Simulation summary

monoclinic zirconia [P2_1/c, no. 14], point defect Ag_Zr, charge 0, spin 1/2, about C1 symmetry, nucleus: Zr with 7 O at 2.06 to 2.25 Å, 4.76 Å from the atom with the most spin / PBEsol on HSE06 geometries (remark: a lower, rearranged state exists) / quadrupolar coupling constant of ⁹¹Zr -31.9 MHz / integrated spin magnetization in the atom's Voronoi volume 0.002 electrons
zircon-type ZrSiO4, Al_Si–F_O, in its lowest form at each charge / DD-r2SCAN (remark: not checked against measurements) / (0/-) acceptor level above the valence band 6.86 eV / linear pressure coefficient of ε(0/-1) − E_VBM 32 meV/GPa / pressure coefficient of EC − ε(0/-1) -5 meV/GPa
β-Ga2O3 [C2/m], Zn on Ga's site next to Zr on Ga's site, charge +1, spin 1/2, on the Ga site with 4 O at a mean 1.84 Å and the Ga site with 6 O at a mean 2.00 Å, about C1 symmetry, nucleus: Ga with 6 O at 1.92 to 2.06 Å, 2.02 Å from the atom with the most spin / r2SCAN on HSE06 geometries (remark: the sign means little, as η is near 1) / ⁶⁹Ga nuclear quadrupole coupling eQV_zz/h -9.03 MHz
amorphous In-Zn oxide (In:Zn = 1:2), In atom (bonded to 6 O; 2.57 Å from the defect) at interstitial H (charge +1; as a hydroxyl; nearest metals Zn at 2.3 Å, Zn at 2.4 Å, Zn at 2.5 Å, In at 2.6 Å and Zn at 2.7 Å) / LAK on r2SCAN geometries (remark: such values missed their lab check, which had only other elements; a learned potential made the glass; includes a lasting rearrangement of the glass) / ¹¹⁵In NMR quadrupolar coupling parameter C_Q -98 MHz
amorphous gallium zinc oxide with an atomic Ga:Zn ratio of 1:1, Zn atom (bonded to 4 O; 2.56 Å from the defect) at interstitial H (charge -1; as a hydroxyl; nearest metals Zn at 2.2 Å, Zn at 2.3 Å, Ga at 2.4 Å, Ga at 2.5 Å and Zn at 2.6 Å) / DFT-r2SCAN (remark: not checked against measurements; a learned potential made the glass; metals trap two of the electrons; includes a lasting rearrangement of the glass; without the cell's charged background, about 0.2 eV higher per unit of positive charge; with the core hole its sign may differ) / Zn 1s BE shift (initial state only) vs. mean Zn BE of the defect-free film 0.35 eV / initial-state Zn 1s core-level binding energy shift relative to the same atom in the defect-free structure 0.18 eV
thermal atomic layer deposition of W on W(110) from WCl6 and SiH4, with WCl6 dosed first, doses: 10 Pa for 2 s then 100 Pa for 10 s, with 5 s purges / a mean-field microkinetic model on r2SCAN+rVV10//rev-vdW-DF2 (worse than guessing on published processes) (remark: this model missed its lab check; some by-products' volatility is assumed; no growth of W; that may be false, as this functional puts deposition too far uphill) / net growth per cycle (GPC) of W at 100 °C 0.00 atoms/nm² / net growth per cycle (GPC) of W at 200 °C 0.00 atoms/nm² / net growth per cycle (GPC) of W at 300 °C 0.0053 atoms/nm² / net growth per cycle (GPC) of W at 400 °C 0.14 atoms/nm²
V_O–S complex near the a-Al2O3/a-InGa3Zn2O8 interface, 0.3 Å into the amorphous InGa3Zn2O8 from interface 1 / DFT-HSE06 (remark: one site in one model; the passivant doesn't stay bonded at the defect; its depth differs with its charge) / net spin moment, q = +6 0.00 Bohr magnetons / shortest bond length of the S atom, to O, charge state +6 1.489 angstrom / atomic charge of S in the intrinsic atomic orbital basis, charge state +6 1.70 e
fluorinated wurtzite ZnO(0001), with 5.6 bridging F per nm², recoil ejection of Zn from the surface, kick along the outward normal to the Zn atom, which has 3 Zn-O and 2 Zn-F bonds to the surface and lies 1.10 Å below the highest atom, 1.08 nm² cell at 0 K, one trajectory after a recoil of 5.727 eV / r2SCAN molecular dynamics / outgoing polar angle θ_out of ZnF2 at the point of escape 12 deg / translational kinetic energy of ZnF2 parallel to the surface at the moment of escape 0.01 eV / KE_rot + KE_vib of ZnF2 as it clears the surface 0.09 eV / slab KE as the ZnF2 fragment clears the surface 0.41 eV / Δr_max of the slab atoms as the ejected ZnF2 comes clear 0.44 angstrom
NiSi(010) (clean surface, Pnma indexing, b = shortest axis), C atom (bonded to N and 3 C) of intact adsorbed tBuNH2, coverage 0.89 per nm² / r2SCAN on r2SCAN+rVV10 geometries (remark: the thin slab distorts; the surface is metastable, as it has a lower form) / ground-state Bader charge of C 0.31 e
thermal atomic layer deposition of Ni on Ni(111) from NiCl2 and Zn(C2H5)2, with NiCl2 dosed first, doses: 10 Pa for 2 s then 100 Pa for 10 s, with 5 s purges / a mean-field microkinetic model on RPBE//rev-vdW-DF2 (worse than guessing on published processes) (remark: this model missed its lab check; growth may be false or begin too cold, as the functionals may put it too far downhill; self-limited growth) / net growth per cycle (GPC) of Ni at 100 °C 0.22 atoms/nm²
wurtzite gallium nitride [P6_3mc, no. 186], point defect Au_Ga, charge +1, spin 3/2, about C3v symmetry, nucleus: Au with 4 N at 2.12 Å, part of the defect and with the most spin / PBEsol on HSE06 geometries / integrated spin magnetization in the atom's Voronoi volume 0.771 electrons
an O vacancy near the interface of Al2O3 on Ge(001), 0.4 Å into the amorphous Al2O3 from interface 1, the upper (001) face of Ge against Al2O3, at a site bonded to 1 Al + 2 Ge / DFT-HSE06 (remark: one site in one model; one charge is only metastable; includes a wider rearrangement of the stack; the carrier is trapped on other atoms nearby; its rebonding leaves an atom further out short of a bond; not converged with the cell's size; this method missed its lab check) / E(0/-2) − EV, with EV of amorphous Al2O3 3.16 eV / CTL (0/-2) depth below the a-Al2O3 CBM 2.28 eV
diamond-cubic germanium, C_Ge–N_Ge, at the measured lattice, charge 0, C3v symmetry, atom: the defect's N, with 3 Ge as neighbours / DFT-r2SCAN (remark: the cell may be too small) / largest eigenvalue of the on-site force-constant matrix (all other atoms held fixed) 14.9 eV/Å² / intermediate principal value of the onsite force-constant tensor Φii (all other atoms clamped) 14.8 eV/Å² / smallest eigenvalue of the on-site force-constant matrix with all other atoms held fixed 3.13 eV/Å²
free-standing (110) slab of monoclinic (P21/c) Hf0.5Zr0.5O2 with 8 cation layers, Hf and Zr in alternate planes, with 1 HCl taken up on each face per 38 Å² cell / r2SCAN+rVV10 (remark: not checked against measurements; sensitive to the arrangement of H) / mean bond length of Cl bound to 1 cation (at the face with the lower vacuum level) 2.40 Å / mean Bader charge of Cl bound to 1 cation (at the face with the lower vacuum level) -0.69 e / average bond length d_avg of O coordinated to 3 metal atoms at the surface with lower E_vac 2.09 angstrom / average Bader charge QB of oxygen with 3 neighbouring cations at the face where the vacuum level is lower -1.29 e / average cation–OH bond length for OH coordinated to 2 cations on the lower-vacuum-level face 2.17 angstrom / mean Bader charge on OH coordinated to 2 cations on the lower-vacuum-level side -0.69 e
amorphous In-Ga-Zn-O (In:Ga:Zn = 5:1:3), Zn atom (bonded to 4 O; 3.14 Å from the defect) at an O vacancy holding two H (charge 0; as two H on metals; the missing O was bonded to 2 In, 1 Ga and 1 Zn; nearest metals Zn at 2.1 Å, Ga at 2.1 Å, In at 2.2 Å, In at 2.3 Å and In at 3.4 Å) / DFT-r2SCAN (remark: not checked against measurements; a learned potential made the glass; with the core hole its sign may differ) / Zn 1s BE shift (initial state only) vs. mean Zn BE of the defect-free film 0.24 eV / initial-state Zn 1s core-level binding energy shift relative to the same atom in the defect-free structure 0.06 eV
reaction TiCpCl3* + SiCl3* → TiCpCl2* + SiCl4* on Si-terminated C49-TiSi2(021) (axes a < c < b) / RPBE//rev-vdW-DF2 (remark: an adsorbed state has a lower form, perhaps behind a barrier; a lower path, on which other bonds change too, may exist) / activation barrier with respect to the separately adsorbed reactants 1.72 eV
Cl diffusion along the coincidence interface of Cu(111) with C-terminated 3C-SiC(-1-1-1), matched at 13:9 surface cells, rotated by 13.9°, SiC strained by -1.4% and -1.4% / DFT-r2SCAN (remark: this method missed its lab check; an idealized interface) / ΔE_seg (reference: most stable solute site in bulk Cu, negative = segregation favored) -0.97 eV
zinc-blende gallium arsenide, As_Ga–B_Ga, charge 0, atom: B with 4 As at 2.10 to 2.18 Å, part of the defect / PBEsol ΔSCF on r2SCAN geometries (remark: such values missed their lab check, which had only other elements; one k-point can split like atoms by about 0.3 eV) / ΔEB(B 1s) relative to B_Ga (q = 0) -0.23 eV
Si28B24N54C8H10 model of amorphous SiBCN with 8 at.% hydrogen, reaction B-N + CH3OH → B-OCH3 + H-N of one molecule with one B-N bond, at one 1.46 Å bond picked for a low transition state, with the attacked B bonded to 2 N and 1 C, and the leaving N to 1 B and 2 Si at angles of 109° and 114° to the bond / r2SCAN+rVV10 (remark: not checked against measurements; the glass is a bond-switching model; this glass's gap and easiest reactions may be those of defects) / relative energy ΔE of the reactant complex (free gas + empty glass = 0) -0.74 eV
N on O's site near the interface of amorphous Al2O3 on amorphous InGaZnO4, 0.6 Å into the amorphous InGaZnO4 from interface 2, at a site bonded to 1 Al + 1 Ga + 1 In, Fermi level at the VBM of amorphous InGaZnO4, against N2 molecules and O2 molecules / DFT-HSE06 (remark: one site in one model; includes a wider rearrangement of the stack; not converged with the cell's size; an unsure charge correction; its depth differs with its charge; not checked against measurements) / defect formation energy E_f for q = +5 -4.25 eV / defect formation energy E_f for q = +4 -2.30 eV
OH-terminated α-cristobalite SiO2(101) bearing 4.9 single Si–OH groups per square nanometer, Br atom (bonded to Ga; accepting an H bond from O; one of 3 alike) of intact adsorbed GaBr3, coverage 0.61 per nm² / PBEsol ΔSCF on r2SCAN+rVV10 geometries (remark: its lab check passed, but had no case like this) / Br 3d5/2 core-level binding energy (CLBE, from the surface's pre-adsorption vacuum level, aligned to one measured peak) 75.20 eV
Ru(0001) surface with a (2×2) overlayer of O in hcp hollows at 0.25 ML coverage, band of the C-C stretch of CH bonded to two C and two Ru (mixed with the bend of CH bonded to two C and two Ru; C-C stretch of CH bonded to two C and Ru; one mode per cell) at the reacting site after the step RuCp2 → C10H9Ru* + H* (RuCp2 dissociates at a C-H bond of a ring), 1.0 nm² cell / DFT-PBEsol (remark: such values missed their lab check in r2SCAN+rVV10; the product may have lower forms) / harmonic vibrational wavenumber ν̃ 941 cm-1
bare (101)-oriented anatase TiO2 substrate, ordered monolayer of the thiol C6H6S (R-SH → RS* + H*, R = phenyl, H* on a surface anion), 5.17 molecules per nm², 2 per cell / rev-vdW-DF2 (remark: this kind of calculation missed its lab check; such tilts were far too large; not every molecule is bonded to the surface; protons moved, so the layer isn't quite the equation's product) / mean θ_tilt (tail axis to surface normal) 27.5 deg
gas-phase Cu(Me-amd) + Cl -> Cu(CH3NC(CH3)NCH2) + HCl, Me-amd: N,N'-dimethylacetamidinate / ωB97M-V//ωB97X-D3(BJ) / Eckart κ(T) for the highest transition state at T = 100 °C 1 / Eckart κ(T) for the highest transition state at T = 200 °C 1 / Eckart κ(T) for the highest transition state at T = 300 °C 1 / Eckart κ(T) for the highest transition state at T = 400 °C 1
bare Rh(111), band of the symmetric Ti-Cl stretch of Cl bonded to Rh and Ti (mixed with the Rh-Cl stretch of Cl bonded to Rh and Ti; one mode per cell) at the reacting site after the step TiCl4 → TiCl3* + Cl*, 1.0 nm² cell / rev-vdW-DF2 (remark: not checked against measurements; the product may have lower forms) / IIR per cell (E ⊥ surface) 13 km/mol
bulk diffusion of Co in Cu / DFT-r2SCAN (remark: this method missed its lab check) / relative energy of substitutional Co, referenced to the most stable Co state there 0.00 eV / energy of the Co_Cu–V_Cu pair relative to the most stable Co state there 1.15 eV
zirconium nitride (ZrN) [Fm-3m, no. 225], point defect P_i, P takes a site of N and pushes that atom out, under 1 bar each of PH3 and H2, if no compound forms / DFT-r2SCAN (remark: not checked against measurements) / log₁₀ ceq (dissolved P atoms per host atom, T = 100 °C) -75.5 / log₁₀ ceq (dissolved P atoms per host atom, T = 400 °C) -41.4 / log₁₀ ceq (dissolved P atoms per host atom, T = 800 °C) -25.5
a shorted capacitor of wurtzite Zn0.67Mg0.33O (0001) between Ti-ended TiC(111) electrodes, 8 cation planes thick, ordered alloy with zigzag chains of the rarer cation, rock-salt TiC strained to fit the film, single domain / PBEsol on r2SCAN+rVV10 geometries (remark: the same calculation in HSE06 missed its lab check; the electrode is strained by up to 6.1%; an interface reacted; carriers spilled into the film in r2SCAN+rVV10, so barriers and fields reflect a pinned band edge, not the interface) / n-type SBH (polarization away from the interface) -1.04 eV / electron Schottky barrier height with polarization pointing toward the interface -0.07 eV / hole Schottky barrier height with polarization pointing away from the interface 2.63 eV / p-type SBH (polarization into the interface) 1.66 eV
amorphous In-Ga-Zn oxide (In:Ga:Zn = 1:1:4), O atom (bonded to 3 Zn; 3.13 Å from the defect) at an O vacancy with one H 3.8 Å away (charge -1; as H on metal; the missing O was bonded to 1 In, 1 Ga and 2 Zn; the metals nearest to the vacant site are Zn at 1.6 Å, In at 1.6 Å, Zn at 2.1 Å, Zn at 2.4 Å and Ga at 2.9 Å) / LAK on r2SCAN geometries (remark: such values missed their lab check; a learned potential made the glass; it may ionize in a larger cell; metals trap two of the electrons, and in HSE06 such forms are almost never as stable as charge +1) / C_Q(¹⁷O) 3.03 MHz
oxygen interstitial near the heterointerface of an amorphous HfO2 film on amorphous InGaZn4O7, 1.0 Å into the amorphous InGaZn4O7 from interface 2, bonded to 2 O at charge +2, bonded to 2 Hf + 1 Zn at charge -2 / DFT-r2SCAN (remark: one site in one model; one charge is only metastable; the glass itself may hold the carrier; the defect moves or rebonds away from this site; not converged with the cell's size; its depth differs with its charge; the same calculation in HSE06 missed its lab check) / E(0/-1) − EV, with EV of amorphous InGaZn4O7 1.34 eV
product-side complex in the gas-phase protolytic ligand exchange IrF6 + CH3CH2OH → Ir(CH3CH2O)F5 + HF, quartet / ωB97X-D3(BJ) / d(Ir–F) for the bond broken by the reaction 3.64 angstrom / Mayer bond order of the reaction's scissile Ir–F bond 0.03 / d(H–O) for the bond broken by the reaction 2.80 angstrom / Mayer bond order of the reaction's scissile H–O bond 0.00 / Ir-O bond distance (bond that forms during the reaction) 1.85 angstrom / Mayer bond order (MBO) of the Ir–O bond created during the reaction 1.12
magnesium aluminate spinel [Fd-3m, no. 227], vanadium on the aluminum site / DD-RSH-CAM / minimum V–O interatomic distance in charge state -1 2.09 angstrom / V displacement from the ideal lattice site, charge state -1 0.00 angstrom